Task: estimate the LDA result for As1 Br1 Te1 (space group C2/m) (lattice parameters set to TeAsI values).
Answer: calculated band gap 0.39 eV

Q: What does r²SCAN+SOC give for Ge4 Nb2 Ti1 Zr3 (space group Amm2) (under +4.5% shear between [001] and [010])?
A: The calculated band gap is 0.00 eV.

Task: estimate the rev-vdW-DF2 result for Pt1 S4 Sn1 (space group P3m1) (-3% (0001) biaxial strain).
Answer: calculated band gap 0.87 eV

Q: What does HSE06 give for Al1 Ba1 O4 Sc1 (space group Imma)?
A: The calculated band gap is 3.98 eV.

Task: estimate the vdW-DF2 result for Ir3 Pt1 Si4 Zr2 (space group P-4m2).
Answer: calculated band gap 0.00 eV

Task: estimate the r²SCAN result for Ag3 Cu5 (space group P2/m).
Answer: calculated band gap 0.00 eV

Task: estimate the GFN1-xTB (tight binding) result for silicon (space group Pm-3m) (R-3m before relaxation).
Answer: calculated band gap 0.00 eV
Experiment gives Si (diamond structure, Fd-3m) a band gap of 1.1 eV (0 K).

Q: What does PBE0-1/3 give for C4H5IN2O (space group P-1) (pressurized to 2 GPa)?
A: The calculated band gap is 5.92 eV.

Q: What does PBEsol give for CV2 (space group P-3m1)?
A: The calculated band gap is 0.00 eV.
When VC0.5 (alloy, orthorhombic, Pbcn) is measured, the band gap is 0 eV (a metal, no gap).

Task: estimate the GW (G₀W₀@r²SCAN) result for Ag2 Hg1 S1 Sn1 Te3 (space group Cm) (-0.8% (010) biaxial strain) (remark: doubtful).
Answer: calculated band gap 0.22 eV

Q: What does HSE03 give for CFN (space group Imm2)?
A: The calculated band gap is 7.28 eV.

Q: What does HSE06 give for CsLiCdSe2 (space group Cm)?
A: The calculated band gap is 2.64 eV.

Q: What does WC give for Rb2AgBiF6 (space group Fm-3m)?
A: The calculated band gap is 2.47 eV.

Task: estimate the HSE06 result for Au2 Ge1 S2 Se2 Sr1 (space group P1) (remark: doubtful: the cells may differ in a second way, such as a distortion that only some of them made, so their differences needn't come from the stated change).
Answer: calculated band gap 2.40 eV

Q: What does HSE06 give for Cr2 Nb1 Te6 (space group P-31m) (remark: not the ground state)?
A: The calculated band gap is 0.00 eV.

Q: What does evGW@r²SCAN give for Cd1 Mg1 O6 Zn4 (space group P3) (-3% (0001) biaxial strain)?
A: The calculated band gap is 3.21 eV.